DFT results

formula & case & functional & remark & segregation energy from a substitutional site in bulk Mo (negative if bound) [eV] \\
\hline
Nb atom at the Σ3 twist boundary on the (110) plane of bcc Mo & substituting on the most open Mo site, one solute atom per 0.84 nm² & DFT (r2SCAN) & this method missed its lab check & 0.06 \\